Formula; Symmetry; System; Theory; Ionisation energy of the In acceptor (EA − E_VBM) [eV]; min(ET − EV, EC − ET) for the deepest defect level [eV]
germanium arsenide; R-3; indium at the germanium position; r²SCAN, against HSE06's band edges; 0.41; 0.41